First-principles data

Compound & System & Functional & ¹⁴N Fermi contact hyperfine constant [MHz] & ¹⁴N anisotropic hyperfine constant b (A∥ = a + 2b) [MHz] & ¹⁴N quadrupole coupling constant e²qQ/h [MHz] & net spin within the atom's Voronoi cell [electrons] \\
\hline
w-aluminium nitride & substitutional O on the N site next to substitutional Zr on the Al site, charge +1, spin 1/2, about Cs symmetry, nucleus: N with 4 Al at 1.90 to 2.00 Å and 1 Zr at 2.69 Å, 2.69 Å from the atom with the most spin & DD-PBE0 on HSE06 geometries & 2.82 & 0.90 & 0.77 & 0.026 \\